crystal & symmetry & functional & remark & enthalpy of formation [eV per atom] & experimental value \\
\hline
SrCdZn2Sn & Imm2 & r²SCAN & - & -0.30 & - \\
trigonal Zr₃Ge₂Sn & P3m1 & optB88-vdW & doubtful: it includes the strain energy of another functional's geometry & 0.06 & - \\
monoclinic YAgPb₂S₄ & P2/m & TM & - & -0.95 & - \\
tetragonal SrYSi₄ & I4̄m2 & MS-B86bl & - & -0.39 & - \\
monoclinic KTl₂InF₄ & Pm & MS0 & - & -1.91 & - \\
NbO2 & Pa-3 & HSE & - & -2.32 & NbO2 (I41/a): formation enthalpy = -796.2 kJ/mol (298 K) \\
tetragonal Ru₂Ir₃Ag & P4/mmm & MS2 & doubtful: it includes the strain energy of another functional's geometry & 0.11 & - \\
tetragonal InAl₂P₂As & I4̄m2 & HSE & - & -0.55 & - \\
HfPd5 & Cmmm & AM05 & - & -0.64 & - \\
orthorhombic Ba₃MgO₄ & Pmmm & r²SCAN & - & -2.56 & - \\
hexagonal NbS & P6̄m2 & HSE & - & -1.06 & - \\
monoclinic Cu₂CdGeSeSTe₂ & Cm & optPBE-vdW & - & -0.27 & - \\
monoclinic Li₂CaBr₄ & C2/m & PET-OMat-S (machine-learned potential) & - & -1.89 & - \\
tetragonal Cs₆Au₄BrCl & I4/mmm & rMS-RPBEl & - & -0.75 & - \\
orthorhombic BaTiMnBi₂O & Pmmm & BEEF-vdW & doubtful: it includes the strain energy of another functional's geometry & -0.96 & - \\
rhombohedral NaPt₂Se₃ & R3̄m & GGA-PBEsol & - & -0.55 & - \\
hexagonal YScB₄ & P6/mmm & GGA-PBEsol & - & -0.75 & - \\
hexagonal YAgAs & P6₃/mmc & TPSS & - & -0.72 & - \\
cubic PdV & Pm3̄m & DFT-LDA & - & 0.09 & - \\
tetragonal Cs₂RuO₂Cl₄ & I4/mmm & GGA-PBEsol & - & -1.33 & - \\
LiBeSb & F-43m & DFT-LDA & - & -0.19 & - \\
orthorhombic V₂WSi₆ & C222 & WC & - & -0.49 & - \\
cubic perovskite BaNbO₃ & Pm3̄m & r2SCAN+rVV10 & doubtful: it includes the strain energy of another functional's geometry & -3.14 & - \\
monoclinic Na₂Pt₂P₂SO₇ & Cm & GGA-PBEsol & - & -1.46 & - \\